Simulation summary

the Ti–O bond-breaking reaction between HF₂⁻ and Ti(OH)₃-OSi(OH)₃ (titanium silicate in the cluster approximation) under aqueous conditions (3 further explicit waters, etchant at 1 mol/L, an alternative to the lowest path found, a path on which the metal first binds the new group) was studied in ωB97M-V/C-PCM//B3LYP-D4 (remark: this method missed its lab check; the metal has fewer neighbors than in many solids, so may react far more easily than its film; the metal may hold too few waters; ωB97M-V's barriers on metals are below measured ones; forms with a further bridge, which can be much lower, were left out), where its effective activation Gibbs energy at 25 °C (maximum rise above the lowest preceding minimum, reactants included) equals 68.1 kJ/mol. Within r²SCAN+rVV10, a C atom (in C3H9Si; bonded to 3 H and Si; one of 3 alike) of reacted SiMe3Cl (split into C3H9Si (on O) and Cl (on Hf)) on hydroxylated (-111) face of monoclinic-phase HfO₂ bearing 2.3 terminal and 2.3 bridging OH groups per square nanometer (coverage 0.76 per nm²) (remark: other products may be lower) is found to have a carbon–hydrogen bond length of 1.09 Å, a carbon–silicon bond length of 1.86 Å and a perpendicular height above the outermost heavy atom of the adsorbate-free substrate of 2.6 Å. Within r²SCAN+rVV10, HfCl₄ on the monoclinic ZrO₂(-111) facet, hydroxylated with 2.3 terminal and 2.3 bridging OH per nm² and carrying 2.3 H₂O per nm² (coverage 0.75 per nm², intact) (remark: a bond of the surface opens) is found to have a net Bader charge of the adsorbate of -0.16 e and a ΔE_vac on adsorption of 0.96 eV. Within HISS, a Si dangling bond (backed by two Si and one O) near the interface of SiO2 on Si0.75Ge0.25(001) strained to Si (0.7 Å into the Si0.75Ge0.25 from interface 2, total charge 0, reaction: Si-H + H′2 → Si-H′ + HH′) (remark: one path at one site in one model; the products have a lower arrangement; the same calculation in HSE06 missed its lab check) is found to have an ETS − EFS of 1.54 eV and a ΔE = E_final − E_initial of 0.12 eV. The reaction Sn-O + HF → Sn-F + H-O of one molecule with one Sn-O bond in amorphous SnO2 (at one 1.93 Å bond picked for a low transition state, with the attacked Sn bonded to 5 O, and the leaving O to 2 Sn at an angle of 141° to the bond) was studied in r²SCAN+rVV10 (remark: this method missed its lab check on reaction energies; a learned potential made the glass; other bonds change too; the search is unsure in glasses with a metal; the molecule falls apart with no barrier; the attacked bond doesn't fully break), where its overall reaction energy from the free gas molecule and guest-free glass to the product (negative if downhill) equals -1.67 eV. Within r²SCAN, Al substituting for Hf in a TiN(001)/monoclinic HfO₂(010)/TiN(001) stack carrying 3.7 extra O atoms per nm² (3.3 Å from the electrode's outer plane at interface 1, in the monoclinic HfO2, at a site bonded to 6 O, 9.4×10¹³ per cm²) (remark: one site in one model; not checked against measurements) is found to have a formation energy at the Fermi level of the electrode, with fcc Al and hcp Hf as reservoirs of 1.59 eV. Within optB88-vdW on rev-vdW-DF2 geometries, an ordered monolayer of the carboxylic acid C11H5F17O2 (R-COOH → RCOO* + H*, R = 1H,1H,2H,2H-perfluorodecyl, H* on a surface anion) on bare monoclinic WO3(001) (1.84 molecules per nm², 1 per cell) (remark: this kind of calculation missed its lab check; such changes were mostly too negative; protons moved, so the layer isn't quite the equation's product) is found to have a ΔWF upon coating (vacuum-level offset, band bending not included) of -1.02 eV. Within r²SCAN with HSE06 band edges, P at an interstitial site in β-gallium sesquioxide (in the growth that favours it most, with chemical potentials relative to the elements of -0.64 eV for P) (remark: a lower state may be missing; an unsure finite-size correction; not checked against measurements) is found to have an E_f(q = +5, EF = E_VBM) of -9.71 eV, an E_f(q = +4, EF = E_VBM) of -6.09 eV, an E_f(q = +3, EF = E_VBM) of -4.42 eV and a formation energy (EF = Eg/2) of 0.77 eV. gaseous Mo(NtBu)F (name: (tert-butylimido)fluoromolybdenum) was studied in ωB97X-D3(BJ), where its E_ZPE equals 3.508 eV. Within r²SCAN ΔSCF on r²SCAN+rVV10 geometries, an O atom (in C10H12HfLaO3; bonded to H and Hf; accepting an H bond from O) of the adsorbed product of the step Hf-O-H* + LaCp3 → Hf-O-La(C5H5)2* + CpH (earlier: HfCl4 binds at O-H and loses Cl as HCl, then H2O replaces the grafted group's Cl with OH, releasing HCl (three times)) on α-cristobalite SiO2(101) with 4.9 single silanols per nm² (coverage 0.61 per nm²) (remark: its lab check passed, but had no case like this; the product may have lower forms) is found to have an EB(O 1s) (adsorbate-free surface E_vac = 0, calibrated to one experimental line) of 537.66 eV, an O 1s binding energy shift relative to the substrate peak of -0.31 eV, an initial-state O 1s chemical shift referenced to the substrate signal of -0.19 eV and a final-state component of the O 1s CLS (referenced to the substrate line) of -0.12 eV. An O atom (bonded to 2 In and 1 Ga; 3.20 Å from the defect) at an O vacancy holding one H (charge +1; as H on metal; the missing O was bonded to 2 In, 1 Ga and 1 Zn; nearest metals In at 2.0 Å, Zn at 2.2 Å, In at 2.8 Å, Ga at 3.3 Å and Ga at 3.5 Å) in amorphous InGaZnO₄ generated with a cooling rate of 270 K/ps was studied in r²SCAN (remark: such values missed their lab check; a learned potential made the glass; includes a lasting rearrangement of the glass), where its ¹⁷O quadrupole coupling C_Q (eQV_zz/h) equals 5.68 MHz and its EFG asymmetry parameter η equals 0.21. self-trapped holes (a peroxide at charge +2) in amorphous In-Zn oxide (In:Zn = 1:1) (on atoms within a few Å of an O site at the top of the valence band, originally bonded to Zn at 1.90 Å, Zn at 1.92 Å, In at 2.13 Å, Fermi level at the conduction band minimum, against the perfect film) was studied in DD-PBE0 (remark: a learned potential made the glass; not checked against measurements, and a related check on crystals missed; a single hole may be bound too weakly; one site in one model), where its energy of formation for charge state +1 equals 1.96 eV. An O atom (neighbours Ga at 1.89 Å (which has 5 O), Zn at 2.08 Å (5 O), In at 2.10 Å (6 O), In at 2.26 Å (6 O)) in amorphous oxide with a metal composition of In:Ga:Zn = 4:2:3 (defect-free, quenched sample 4) was studied in LAK ΔSCF on r²SCAN geometries (remark: not checked against measurements; a learned potential made the glass), where its O 1s chemical shift in binding energy, referenced to the average of all O sites in the defect-free film equals -0.44 eV. the aqueous half-reaction [Co(OH)4(H2O)2]⁻ + H⁺ + e⁻ ⇌ [Co(OH)3(H2O)]⁻ + 2 H2O was studied in LC-ωPBE-D3(BJ)/SMD//B3LYP-D4 with no outer waters (remark: the same calculation in ωB97M-V/SMD missed its lab check; the method's mean absolute error on like measurements is 0.44 V), where its standard reduction potential on the SHE scale equals 1.87 V. V_O defect in the interface region of a-HfO₂ on a-InGaZn₄O₇ (0.2 Å into the amorphous HfO2 from interface 1, total charge +1, reaction: H in the O vacancy → the vacancy + H on a nearby anion) was studied in HSE06 (remark: one path at one site in one model; not checked against measurements), where its activation barrier in the forward direction equals 2.22 eV. an O vacancy in amorphous In2O3 (180-atom sample no. 7) was studied in HISS (remark: a learned potential made the glass; not checked against measurements; the highest saddle's energy is only estimated; corrected for the glass's own relaxation), where its long-range migration enthalpy Em from the ground-state site, q = +2 equals 1.61 eV.